Calculated properties

GaCu2Ni3 (P-3m1), (11-20)-oriented surface, 7.9 Å thick film
functional: DFT (r2SCAN)
calculated band-gap energy: 0.00 eV

PtNb, (100)-oriented slab, about 9 Å thick, with vanadium in place of the outermost niobium
functional: hybrid DFT (HSE06)
calculated band-gap energy: 0.00 eV

CdK2Cs2As2 (R-3m)
functional: DD-r2SCANH
calculated band-gap energy: 1.64 eV

AlPd4YMg2 (R-3m), (11-20)-oriented surface, 4.5 Å thick film
functional: DFT (r2SCAN)
calculated band-gap energy: 0.00 eV

Fe10Si, (100)-oriented slab, about 10 Å thick, with ruthenium in place of the outermost iron
functional: BLYP
calculated band-gap energy: 0.00 eV

Ga3Al3Mn2 (C222)
functional: HISS
calculated band-gap energy: 0.00 eV

Mo2Nb6Hf, (001)-oriented slab, thickness: approx. 9 Å, indexing: ordered cell, substitution: Ta for outermost Nb
functional: hybrid DFT (HSE06)
calculated band-gap energy: 0.00 eV

Ga3InBP5 (R3m), (11-20)-oriented surface, 5.7 Å thick film
functional: HISS
remark: doubtful: the cells may differ in a second way, such as a distortion that only some of them made, so their differences needn't come from the stated change
calculated band-gap energy: 0.92 eV

Ti9InGa2N3 (P-3m1)
functional: DFT-PBEsol
calculated band-gap energy: 0.00 eV

Ag2Ba4O (P21/m)
functional: hybrid DFT (HSE06)
calculated band-gap energy: 0.00 eV

GaIn2P2As (Cm), (010)-oriented surface, 8.2 Å thick film
functional: HSE03
calculated band-gap energy: 1.73 eV

Fe3S (I-4), (100)-oriented surface, 8.9 Å thick film
functional: hybrid DFT (HSE06)
calculated band-gap energy: 0.00 eV

CuLaO3 (Pbcm), (110)-oriented surface, 7.6 Å thick film
functional: hybrid DFT (HSE06)
calculated band-gap energy: 2.12 eV

SnAg (I4/m), (110)-oriented surface, 7.5 Å thick film
functional: DFT (r2SCAN)
calculated band-gap energy: 0.00 eV

NiSiGe (P4/mmm)
functional: SOGGA
calculated band-gap energy: 0.00 eV

Bi2Ti2Sr2OF2 (I4/mmm), (100)-oriented surface, 6.1 Å thick film
functional: hybrid DFT (HSE06)
calculated band-gap energy: 0.00 eV